DFT results

crystal, system, method, remark, result
AlN(0001) with 0.75 ML OH and 0.25 ML H2O together capping every top Al atom, "F atom (no bond to the surface; accepting 3 H bonds from O) of reacted HF (split into F (with no bond to the surface) and H (on O)), coverage 1.00 per nm²", r²SCAN ΔSCF on r²SCAN+rVV10 geometries, "not checked against measurements; the slab has an unscreened polarization field; the surface is metastable, as it has a lower form; other products may be lower", chemical shift ΔEb of the fluorine 1s binding energy relative to fluorine bonded to hydrogen in HF vapour -5.08 eV; initial-state contribution to the F 1s core-level shift relative to F bonded to H in gas-phase HF -1.94 eV; screening contribution to the F 1s binding energy shift with respect to F bound to H in gaseous HF -3.14 eV
clean m-ZrO2(-111), "F atom (bonded to Xe) of intact adsorbed XeF2, coverage 0.75 per nm²", PBEsol ΔSCF on r²SCAN+rVV10 geometries, "not checked against measurements; at best metastable, as a reacted form is lower; less sure, as electrons probably drifted into a level that the hole pulls down", chemical shift ΔEb of the fluorine 1s binding energy relative to fluorine bonded to xenon in XeF2 vapour -1.17 eV
clean In0.5Ga0.5As(110) surface, "F atom (bonded to Ga and In of the surface) of reacted NF3 (split into F2N (on As) and F (on Ga and In)), coverage 0.69 per nm²", PBEsol ΔSCF on r²SCAN+rVV10 geometries, not checked against measurements; the alloy is an ordered stand-in; other products may be lower, chemical shift ΔEb of the fluorine 1s binding energy relative to fluorine bonded to nitrogen in NF3 vapour -5.60 eV
bare bixbyite In2O3(111), "F atom (bonded to 3 In of the surface) of reacted WF6 (split into F5W (on In and O) and F (on In)), coverage 0.56 per nm²", PBEsol ΔSCF on r²SCAN+rVV10 geometries, not checked against measurements; other products may be lower, chemical shift ΔEb of the fluorine 1s binding energy relative to fluorine bonded to tungsten in WF6 vapour -3.76 eV